PtNi7Ge8 [Cm], substitutional Co impurity at the Ni site (site 4 of 5), 1 in 14 / HSE06 / electronic density of states near the Fermi level (within about 0.4 eV) 0.217 states/eV per atom
SbAlTe3 [P-1], (001) face, 21.5 Å film / HSE06 / EA 4.3 eV
ZrCuGa [F-43m], neutral antisite Zr on the Ga sublattice, 48-atom cell, from the pure elements / PBEsol / E_f 3.9 eV
VB [I41/amd], (110) surface, 6.3 Å film / MS-PBEl (remark: doubtful: it includes the strain energy of another functional's geometry) / surface energy 3.5 J/m^2
Mg6YTi [P4/mmm], substitutional La impurity at the Y site, 1 in 4 / rVV10 (remark: doubtful: the run may have ended in a false, metastable or unconverged electronic or spin state) / electronic density of states near the Fermi level (within about 0.4 eV) 0.994 states/eV per atom / net magnetic moment of the simulation cell (spin only) 0.002 μ_B / maximum spin magnetic moment on a single atom 0.000 μ_B
Ag2Se (silver selenide) [Pnma], (010) face, 4.8 Å film / HSE06 / theoretical VBM–CBM gap 2.9 eV; vs measured: bulk Ag2Se (β): band gap 0.07 eV
CoNiCu2 [P3m1], Al substituting for Ni (next to 6 Cu and 6 Ni), 25% Al / TASK / electronic density of states near the Fermi level (within about 0.4 eV) 0.573 states/eV per atom / spin polarization around the Fermi energy -53.33 % / net magnetic moment of the simulation cell (spin only) 9.163 μ_B / maximum spin magnetic moment on a single atom 1.878 μ_B
Li2H2Zn2C2SeO7 [Pm], middle pair / r2SCAN / pair association energy (negative favors association) 0.275 eV
MnPtSe4 [C2/m] / HSE12 (remark: not the ground state; doubtful: the moment doesn't fit the electron count, so bands are partly filled on this k-mesh) / theoretical HOMO-LUMO gap 0.000 eV / maximum spin magnetic moment on a single atom 3.964 μ_B
TlMo2O2Cl7 [Pmmn], neutral Cl vacancy (site 2 of 3), 24-atom cell, from the pure elements / LDA (remark: doubtful: it includes the strain energy of another functional's geometry) / E_f 2.3 eV
SrAu10Al2 [P-1] / r2SCAN / lattice parameter a 5.555 Å / b 6.761 Å / unit-cell edge length c 7.716 Å
MgCdTa2Cu8 [P-4m2] / PET-OMAD-S (machine-learned potential) / mean atomic volume 13 Å^3/atom